AlAs$_3$In$_5$N$_2$Sb (P1) by PET-MAD-S 1.6 (machine-learned potential) -> bulk modulus 71 GPa
CN$_2$Ta$_3$ (R32), Mo$_{\mathrm{Ta}}$ defect, 1 out of 12 by LDA (remark: doubtful: it includes the strain energy of another functional's geometry) -> substitution energy 0.5 eV
CuNi (C2/m), (1 1 0) surface plane, d$_{slab}$ = 9.5 Å by WC (remark: doubtful: it includes the strain energy of another functional's geometry) -> surface energy 2.8 J/m2
Co$_3$O$_6$Pd$_2$Pt, film with its surfaces parallel to the (100) planes, ~13 Å thick, indexed on the ordered crystal's axes, outermost O replaced by S by PBE+U -> calculated band gap 0.0 eV
LaPbSn$_2$ (P4/mmm) by PBE -> volume 29 Å³/atom
AgAlCo (I4mm), (1 0 0) surface plane, d$_{slab}$ = 5.8 Å by MACE-MPA-0 (machine-learned potential) -> surface energy 1.4 J/m2
IrPd$_3$ (P2$_1$/m), (0 1 0) surface plane, d$_{slab}$ = 7.7 Å by PBEsol -> surface energy 2.2 J/m2
rutile VO2 (P42/mnm), (001) surface, 7.1 Å film by RPBE (remark: doubtful: it includes the strain energy of another functional's geometry) -> surface energy 1.0 J/m2